Computed values

- Ca4Nb2O9 (P21/c, #14), native calcium interstitial (Ca_i): r²SCAN with HSE06 band edges (remark: further charges may be stable) no. of unpaired e⁻ (charge +2) 0.00, no. of unpaired e⁻ (charge +1) 1